DFT results

* Mg2Al2Se4S [P-3m1]: r2SCAN+rVV10 total (electronic + ionic) dielectric constant ε_0 for screening of a point charge 9.4
* Cu₂KNbSe₄ [Ama2, orthorhombic]: r2SCAN meta-GGA total (electronic + ionic) dielectric constant ε_0 for screening of a point charge 11.7
* magnesium orthovanadate [Cmce, orthorhombic]: r2SCAN meta-GGA total (electronic + ionic) dielectric constant ε_0 for screening of a point charge 8.9
* Ba₅O₆Sr [C2/m, monoclinic]: r2SCAN meta-GGA total (electronic + ionic) dielectric constant ε_0 for screening of a point charge 48.0